DFT results

According to r²SCAN, Mo2S3 (space group P21/m) has a CIELAB lightness L* of 70, an a* coordinate in CIELAB color space of 0.00, a b* of -2 and a CIELAB chroma of 2.
According to r²SCAN, Sc<sub>2</sub>Si (space group P4/nmm, #129) has a free-carrier plasma energy without interband screening of 2.29 eV, a first (lowest) plasmon energy of 15.09 eV, an α<sub>s</sub> (opaque sample) of 51 %, a visible light transmission (VLT) through a 10 nm film of 22 %, a width of the hyperbolic frequency range of 0.00 eV and a ⟨ε<sub>2</sub>^inter⟩ (800–2500 nm) of 19.
According to r²SCAN, Pt<sub>3</sub>MnLa<sub>2</sub>Si<sub>4</sub> (space group P-4m2, #115) has an average partial charge on lanthanum by Bader partitioning of 1.60 e, an average partial charge on manganese by Bader partitioning of 0.55 e, an average partial charge on platinum by Bader partitioning of -1.79 e and an average partial charge on silicon by Bader partitioning of 0.40 e.
According to r²SCAN, ScTiP (space group P4/nmm) has an interband contribution to ε<sub>2</sub> at 3 eV of 13 and an interband contribution to ε<sub>2</sub> at 5 eV of 6.6.
According to r2SCAN+rVV10, RbPuTe2 (space group R-3m) has an average partial charge on rubidium by Bader partitioning of 0.78 e, an average partial charge on plutonium by Bader partitioning of 1.63 e and an average partial charge on tellurium by Bader partitioning of -1.20 e.
At the r²SCAN level, AlGa<sub>3</sub>Ag (space group P6<sub>3</sub>mc, #186) shows a volume-normalized absorption cross section of a small nanosphere in water (400–700 nm) of 3.0 μm²/μm³ and a volume-normalized absorption cross section of a small nanosphere in water (700–1350 nm) of 0.88 μm²/μm³.
At the r2SCAN+rVV10 level, C15H7N3S2 (space group P21/m) shows a m<sub>e</sub>*[100] of 2.0 mₑ, an electron mass parallel to the b-axis of 9.5 mₑ and an effective electron mass along c* of 19 mₑ.
According to r2SCAN+rVV10, Rb2ZnP2Se6 (space group P-1) has an average partial charge on rubidium by Bader partitioning of 0.83 e, an average partial charge on zinc by Bader partitioning of 0.79 e, an average partial charge on phosphorus by Bader partitioning of 0.42 e and an average partial charge on selenium by Bader partitioning of -0.55 e.
At the r²SCAN level, In<sub>3</sub>Ca<sub>4</sub>Ge (space group P4/mmm, #123) shows an interband contribution to ε<sub>2</sub> at 0.5 eV of 59, an interband contribution to ε<sub>2</sub> at 0.75 eV of 25, an interband contribution to ε<sub>2</sub> at 1 eV of 21, an interband contribution to ε<sub>2</sub> at 1.25 eV of 14, an interband contribution to ε<sub>2</sub> at 1.5 eV of 17 and an interband contribution to ε<sub>2</sub> at 2 eV of 9.4.
At the r²SCAN level, Y2MgSi2 (space group P4/mbm) (remark: metallic, and in good metals electrons carry most of the heat) shows a B/G of 1.25, a speed of sound (longitudinal) of 6.52 km s⁻¹, a shear sound velocity of 4.06 km s⁻¹, a Debye velocity of 4.48 km s⁻¹, a Θ<sub>D</sub> of 477 K and a minimum phonon thermal conductivity of 1.0 W/mK.
At the r²SCAN level, AlZn<sub>4</sub>Ag (space group F-43m, #216) shows a reflectivity at 450 nm of 80 %, a reflectivity at 550 nm of 80 %, a reflectivity at 633 nm of 77 % and a reflectivity at 650 nm of 77 %.
According to r²SCAN, Au<sub>5</sub>Li (space group Cmmm, #65) has an average partial charge on lithium by Bader partitioning of 0.88 e and an average partial charge on gold by Bader partitioning of -0.18 e.
According to HSE06, Ti<sub>3</sub>Y<sub>3</sub>O<sub>8</sub>Se<sub>2</sub> (space group P2<sub>1</sub>/m, #11) has a calculated E<sub>g</sub> of 1.61 eV.
At the r²SCAN level, Ga<sub>4</sub>Ni<sub>6</sub>Ba (space group P-6m2, #187) shows an electric field gradient (EFG) V<sub>zz</sub> at barium nuclei of 5.81 ×10²¹ V/m², a (V<sub>xx</sub> − V<sub>yy</sub>)/V<sub>zz</sub> at the Ba site of 0.00, a size of the Ba NMR quadrupolar coupling C<sub>Q</sub> of 33.2 MHz and a frequency of the uppermost Ba NQR line of 16.6 MHz.
According to r2SCAN+rVV10, Cu<sub>2</sub>TeCl<sub>6</sub> (space group R-3, #148) has an electron occupation of the 3d subshell per copper atom of 9.8, a copper 3d band centre (filled states only, valence band top at zero) of -0.75 eV, an electron occupation of the 5s subshell per tellurium atom of 1.9, a tellurium 5s band centre (filled states only, valence band top at zero) of -11.22 eV, an electron occupation of the 5p subshell per tellurium atom of 2.7 and an electron occupation of the 3p subshell per chlorine atom of 5.4.
According to r²SCAN, AlScB<sub>4</sub> (space group Cmmm, #65) has an electric field gradient (EFG) V<sub>zz</sub> at scandium nuclei of -0.70 ×10²¹ V/m², a (V<sub>xx</sub> − V<sub>yy</sub>)/V<sub>zz</sub> at the Sc site of 0.14, a size of the Sc NMR quadrupolar coupling C<sub>Q</sub> of 3.74 MHz, a frequency of the uppermost Sc NQR line of 0.800 MHz, an electric field gradient (EFG) V<sub>zz</sub> at aluminum nuclei of 0.32 ×10²¹ V/m² and a (V<sub>xx</sub> − V<sub>yy</sub>)/V<sub>zz</sub> at the Al site of 0.14.
At the r²SCAN level, Nb6Mo3Fe (space group P21/m) shows an average partial charge on niobium by Bader partitioning of 0.43 e, an average partial charge on molybdenum by Bader partitioning of -0.62 e and an average partial charge on iron by Bader partitioning of -0.71 e.
According to r²SCAN, CuRhCaSr (space group Amm2, #38) has an average partial charge on strontium by Bader partitioning of 1.24 e, an average partial charge on calcium by Bader partitioning of 1.30 e, an average partial charge on rhodium by Bader partitioning of -1.62 e and an average partial charge on copper by Bader partitioning of -0.92 e.
According to r2SCAN+rVV10, Cu5SeS2 (space group I4/mmm) has an average partial charge on copper by Bader partitioning of 0.39 e, an average partial charge on selenium by Bader partitioning of -0.68 e and an average partial charge on sulfur by Bader partitioning of -0.63 e.
According to HSE06, double perovskite NbTmBa<sub>2</sub>O<sub>6</sub> (remark: 4f levels left out) has a calculated E<sub>g</sub> of 4.50 eV.
At the r²SCAN level, Ti3CrB4 (space group Pm) shows a Fermi-level DOS projected onto Ti 3d orbitals (per eV per Ti atom) of 0.59, a Fermi-level DOS projected onto Cr 3d orbitals (per eV per Cr atom) of 0.88 and a Fermi-level DOS projected onto B 2p orbitals (per eV per B atom) of 0.063.
According to r2SCAN+rVV10, CdLaRbTe<sub>3</sub> (space group Cmcm, #63) has an electric field gradient (EFG) V<sub>zz</sub> at rubidium nuclei of 0.63 ×10²¹ V/m², a (V<sub>xx</sub> − V<sub>yy</sub>)/V<sub>zz</sub> at the Rb site of 0.42, a size of the Rb NMR quadrupolar coupling C<sub>Q</sub> of 2.05 MHz, a frequency of the uppermost Rb NQR line of 1.05 MHz, an electric field gradient (EFG) V<sub>zz</sub> at lanthanum nuclei of 5.00 ×10²¹ V/m² and a (V<sub>xx</sub> − V<sub>yy</sub>)/V<sub>zz</sub> at the La site of 0.14.
According to r2SCAN+U, VNbO<sub>4</sub> (space group C2, #5) has an electron occupation of the 4d subshell per niobium atom of 2.5, a niobium 4d band centre (filled states only, valence band top at zero) of -6.22 eV, an electron occupation of the 3d subshell per vanadium atom of 3.1, a vanadium 3d band centre (filled states only, valence band top at zero) of -2.58 eV, an electron occupation of the 2p subshell per oxygen atom of 4.9 and an oxygen 2p band centre (filled states only, valence band top at zero) of -4.74 eV.
According to r2SCAN+U shifted to the HSE06 gap, Mn<sub>7</sub>P<sub>6</sub>O<sub>24</sub> (space group P-1, #2) has a refractive index n (λ → ∞) of 1.87, an electronic contribution to the dielectric constant of 3.51, a n at 589 nm of 2.12, a birefringence Δn at long wavelengths of 0.229, a birefringence Δn at 589 nm of 0.622 and an optical absorption edge at 1 μm⁻¹ (direct transitions only) of 2.04 eV.